First-principles data

When the (101) surface of Ag2CdSiSe3S in P1 is calculated with r2SCAN meta-GGA, the specific surface energy is 0.33 J m⁻².
We ran r2SCAN meta-GGA on the (120) surface of Co2C in Pnnm and found that its specific surface energy is 2.26 J m⁻².
We ran r2SCAN meta-GGA on Al$_{5}$C$_{3}$N (21$\bar{3}$0) in P6$_{3}$mc and found that its specific surface energy is 1.84 J m⁻².
We ran r2SCAN meta-GGA on the (11-1) surface of BiInS2 in P21/m and found that its specific surface energy is 0.19 J m⁻².
When As$_{4}$S$_{3}$ (0 1 0) in Pnma is calculated with r²SCAN+rVV10, the specific surface energy is 0.16 J m⁻².
When In$_{2}$Te$_{2}$S (11$\bar{2}$6) in R3m is calculated with r²SCAN+rVV10, the specific surface energy is 0.35 J m⁻².
We ran r2SCAN meta-GGA on the (1 0 0) surface of Fe-Pt compound Fe$_{13}$Pt$_{3}$ in Pm$\bar{3}$m and found that its specific surface energy is 2.51 J m⁻².
When the (0 1 $\bar{1}$) surface of tin sulfide Sn$_{5}$S$_{6}$ in P$\bar{1}$ is calculated with r2SCAN meta-GGA, the specific surface energy is 0.17 J m⁻².
We ran r2SCAN meta-GGA on the (11$\bar{2}$0) surface of sodium niobium selenide NaNb$_{6}$Se$_{8}$ in P$\bar{3}$ and found that its specific surface energy is 0.81 J m⁻².
We ran r2SCAN meta-GGA on the (101) surface of Mn3P in I-4 and found that its specific surface energy is 1.51 J m⁻².
We ran r2SCAN meta-GGA on the (2 2 1) surface of titanium tantalum silicide Ti$_{2}$TaSi$_{2}$ in P4/mbm and found that its specific surface energy is 2.44 J m⁻².
When As$_{4}$Se$_{4}$ (1 1 $\bar{1}$) in P2$_{1}$/c is calculated with r²SCAN+rVV10, the specific surface energy is 0.18 J m⁻².